Calculated properties

crystal & symmetry & case & functional & remark & result & experiment \\
\hline
Ag4Cu & P4/mmm & (101) surface, 8.4 Å film & vdW-DF3-opt1 & - & density of states within about 0.2 eV of the Fermi energy 0.328 states/eV per atom & - \\
trigonal Al$_2$MnMo$_3$C$_2$ & P3m1 & (11$\bar{2}$0) surface, 4.4 Å slab & HISS & doubtful & work function 3.97 eV & - \\
Ti2SnN & - & (11-20) film, about 8 Å thick (on the ordered crystal's own axes), with Si for the outermost Sn & DFT-HSE06 & - & density of states within about 0.2 eV of the Fermi energy 0.323 states/eV per atom; spin polarization near the Fermi level 1.36 %; largest local spin magnetic moment μ$_{spin}$ 0.456 Bohr magnetons & - \\
rhombohedral Cd$_2$Mg$_2$Se$_3$Te & R3m & neutral tellurium-on-cadmium antisite (Te$_{Cd}$) (next to 1 Se and 3 Te), 32-site supercell, all Δμ = 0 relative to the elemental phases & DFT-PBEsol & - & formation enthalpy 2.19 eV & - \\
rhombohedral AlPd$_2$Sc$_4$ & R$\bar{3}$m & (0001) surface, 7.3 Å slab & DFT-PBEsol & - & density of states within about 0.2 eV of the Fermi energy 0.815 states/eV per atom & - \\
cubic BiAu$_4$Ba & F$\bar{4}$3m & platinum incorporated on the gold sublattice (Pt$_{Au}$), 1/16 substitution & DFT-PBEsol & - & density of states within about 0.4 eV of the Fermi energy 0.379 states/eV per atom & - \\
tetragonal Hf$_4$GeSi & I422 & (100) surface, 9.8 Å slab & DFT-r2SCAN & - & density of states within about 0.2 eV of the Fermi energy 0.642 states/eV per atom & - \\
cubic Ni$_3$MnSe$_4$ & P$\bar{4}$3m & - & PBEsol+DMFT & - & largest screened d-shell local moment in the paramagnetic phase 0.279 Bohr magnetons; largest instantaneous d-shell magnetic moment 2.147 Bohr magnetons; effective mass enhancement 1.379 & - \\
orthorhombic In$_4$NPAs$_2$ & Pmm2 & - & GAM & - & average volume per atom 25.7 Å3/atom & - \\
Ag2CuSbTe4 & I-42m & - & SevenNet-l3i5 (machine-learned potential) & without LO-TO splitting & maximum zone-center phonon frequency (no LO-TO splitting) 166 cm^-1 & - \\
rhombohedral Al$_2$V$_5$C$_3$ & R$\bar{3}$m & - & optPBE-vdW & - & density of states within about 0.4 eV of the Fermi energy 0.527 states/eV per atom & - \\
monoclinic Ta$_2$PtS$_6$ & C2/m & arsenic incorporated on the sulfur sublattice (As$_{S}$) (site 1 of 3), 1/18 substitution & HSE06+D3(BJ) & doubtful: it includes the strain energy of another functional's geometry & energy of substitution 1.96 eV & - \\
tetragonal GaZnTiZr & I$\bar{4}$m2 & (100) surface, 6.2 Å slab & DFT-HSE06 & - & density of states within about 0.2 eV of the Fermi energy 0.587 states/eV per atom & - \\
monoclinic Sc$_5$SbSe$_5$ & C2/m & (100) surface, 11.5 Å slab & DFT (LDA) & - & calculated energy band gap 0.00 eV & - \\
tetragonal Cu$_4$Pt & I4/m & (001) surface, 5.5 Å slab & DFT-r2SCAN & - & γ$_{surf}$ 1.80 J m⁻² & - \\
ZrNbV4 & F-43m & Ta substituting for V, 1 in 16 & DFT-PBEsol & - & energy of substitution 0.15 eV & - \\
hexagonal In$_3$ZnAg$_3$ & P6$_3$/mmc & - & HSEsol & - & density of states within about 0.4 eV of the Fermi energy 0.278 states/eV per atom & - \\
Ni$_2$Co & - & (001)-cut slab, ~10 Å thick & HSE03 & - & density of states within about 0.2 eV of the Fermi energy 0.319 states/eV per atom; largest local spin magnetic moment μ$_{spin}$ 2.174 Bohr magnetons & - \\
tetragonal ZnCe$_2$BaS$_5$ & I4/mcm & - & r2SCAN0 & doubtful & calculated largest energy gap near the Fermi level 2.555 eV & - \\
Pt2AgSe4 & I41/amd & Pd substituting for Pt, 1 in 8 & DFT-r2SCAN & - & energy of substitution 0.07 eV & - \\
orthorhombic scandium monosilicide & Pnma & - & DFT-PBEsol & - & enthalpy of formation -0.91 eV atom⁻¹ & - \\
monoclinic VCsS$_2$ & C2/c & (001) surface, 10.3 Å slab & DFT-HSE06 & doubtful: this k-mesh is coarse for a metal & E$_{vac}$ − E$_{CBM}$ 3.07 eV & - \\
monoclinic InZnCsP$_2$ & C2/m & (010) surface, 8.3 Å slab & DFT-PBEsol & - & E$_{vac}$ − E$_{CBM}$ 3.08 eV & - \\
tetragonal VTe$_4$ & P4/mcc & (100) surface, 19.1 Å slab & DFT-r2SCAN & - & work function 4.79 eV & - \\
tetragonal AuFeSc$_2$ & P4/mmm & neutral vacant iron site (Va$_{Fe}$), 32-site supercell, all Δμ = 0 relative to the elemental phases & DFT-HSE06 & doubtful: it includes the strain energy of another functional's geometry & formation enthalpy 0.19 eV & - \\
YGaN2 & P3m1 & - & rSCAN & doubtful & hole effective mass m$_h$* harmonically averaged over directions 1.641 m0 & - \\
Sr6RhGa2 & P31m & neutral Sr vacancy (11-fold site), 27-atom cell & optB88-vdW & - & density of states within about 0.4 eV of the Fermi energy 0.757 states/eV per atom & - \\
orthorhombic TlO4Cl & Pnma & - & r2SCAN+rVV10 & - & enthalpy of formation -0.38 eV atom⁻¹ & formation enthalpy = -138 kJ/mol (orthorhombic, 298 K) \\
monoclinic calcium metatantalate & C2/m & - & MS1 & - & calculated largest energy gap near the Fermi level 4.604 eV; calculated E$_{gap}$ (HOMO-LUMO) 4.604 eV & CaTa2O6 (phase not stated): band gap = 4.0 eV \\
triclinic MoCa$_2$N$_3$ & P$\bar{1}$ & (100) surface, 9.8 Å slab & MVS & - & E$_{vac}$ − E$_{CBM}$ 1.51 eV & - \\
tausonite (STO) & - & iridium incorporated on the titanium sublattice (Ir$_{Ti}$), 1/8 substitution & DFT-r2SCAN & doubtful & energy of substitution 8.13 eV & - \\
monoclinic HfGe$_2$Si$_3$N$_8$ & C2/m & neutral vacant nitrogen site (Va$_{N}$) (next to 2 Ge and 2 Si), 56-atom supercell & DFT-r2SCAN & - & calculated largest energy gap near the Fermi level 1.200 eV; calculated E$_{gap}$ (HOMO-LUMO) 0.000 eV & - \\